{"compound": "Ba₂AlSi", "space_group": "Amm2, No. 38", "method": "r2SCAN", "volume [Å³ per atom]": 34.9}
{"compound": "ZrTiSi₂", "space_group": "Pmn2₁, No. 31", "method": "PBEsol", "bulk modulus [GPa]": 153}
{"compound": "Lu₂NO", "space_group": "R3̄m, No. 166", "method": "HSE06", "density of states within about 0.2 eV of the Fermi level [states/eV per atom]": 0.197, "mean Fermi velocity [10⁵ m/s]": 9.343}
{"compound": "BaCuSiGe₂", "space_group": "I4mm, No. 107", "method": "PET-OMat-S (machine-learned potential)", "elastic constant C44 [GPa]": 46.46, "Poisson's ratio (Hill average)": 0.272, "longitudinal speed of sound in a polycrystal [km/s]": 4.321, "transverse speed of sound in a polycrystal [km/s]": 2.418, "elastic Debye temperature [K]": 290.4}
{"compound": "Li4SnSiS6", "space_group": "Cm", "method": "HSE06", "lowest optical phonon at the zone centre (negative if imaginary) [cm⁻¹]": 82.52}
{"compound": "Ra2AsPH2", "space_group": "Pm", "method": "TM", "energy of mixing from RaAsH and RaPH in the R3m structure [meV/atom]": 2.577}
{"compound": "PF₃", "space_group": "Ama2, No. 40", "system": "at 0.5 GPa", "method": "r²SCAN+D3(BJ)", "calculated smallest direct gap [eV]": 6.291}
{"compound": "Sn3MnO", "space_group": "Pm-3m", "method": "PBEsol+DMFT", "largest lasting moment of a d shell in the paramagnet [μB]": 3.894, "largest instantaneous moment of a d shell [μB]": 3.958}